We ran r2SCAN on HSE06 geometries on chlorine incorporated on the carbon sublattice paired with magnesium incorporated on the silicon sublattice in 4H-silicon carbide (4H polytype, charge 0, spin 1/2, on the hexagonal site of C and the quasi-cubic site of Si, about C1 symmetry, nucleus: C with 4 Si at 1.83 to 1.90 Å, 1.83 Å from the atom with the most spin, the lower in isotropic coupling's size of 2 such) (remark: in a test radical the isotropic part was over 25% off the all-electron value) and found that its isotropic ¹³C hyperfine coupling constant is 28.3 MHz and its ¹³C anisotropic hyperfine parameter b (A∥ = a + 2b) is 2.24 MHz.
We ran r2SCAN on HSE06 geometries on beryllium on a lattice site in cubic diamond (carbon) (charge +1, spin 3/2, about Td symmetry, nucleus: C with 4 C at 1.51 to 1.55 Å, 2.53 Å from the atom with the most spin, mean of 12 alike) (remark: in a test radical the isotropic part was over 25% off the all-electron value) and found that its isotropic ¹³C hyperfine coupling constant is -1.17 MHz and its ¹³C anisotropic hyperfine parameter b (A∥ = a + 2b) is 1.15 MHz.